Calculated properties

We ran PBEsol on trigonal In2PdAu2Ag (P3m1) and found that its DOS near E_F (about ±0.2 eV) is 0.267 states/eV per atom.
We ran HSE06 on Be4RuGe (F-43m) and found that its DOS near E_F (about ±0.2 eV) is 0.110 states/eV per atom.